Computed values

Ga3AlPAs3 [R3m], (11-20) plane strained biaxially by -1.2% by HSE06 → perpendicular strain ε_⊥ along the (11-20) normal 0.677 %
Mg2Hg2S3Se [R3m], (11-20) plane strained biaxially by -2% by HSE06 → perpendicular strain ε_⊥ along the (11-20) normal 1.941 %
ZrAuZn4 [P6/mmm], (11-20) plane strained biaxially by -0.8% by r²SCAN → perpendicular strain ε_⊥ along the (11-20) normal 0.579 %
SrMoF6 [P312], (11-20) plane strained biaxially by +1.6% by HSE06 (remark: doubtful: the cells may differ in a second way, such as a distortion that only some of them made, so their differences needn't come from the stated change) → perpendicular strain ε_⊥ along the (11-20) normal -1.791 %